Calculated properties

CoFe3Ta2, (10-10)-cut slab, around 12 Å in thickness, indices relative to the ordered structure's axes, outermost Fe exchanged for Mn / HSE06 / theoretical bandgap 0.00 eV
monoclinic AsAuTe(010) surface [Cm], thickness t = 6.0 Å / mBEEF / valence band maximum below the vacuum level 5.11 eV
orthorhombic CaGe5Pt2SiSr [Amm2] / vdW-DF-C09 / electronic density of states near the Fermi level (within about 0.4 eV) 0.322 states/eV per atom
HCoOCl [P63mc], (11-20) surface, 6.6 Å film / r2SCAN / valence band maximum below the vacuum level 6.32 eV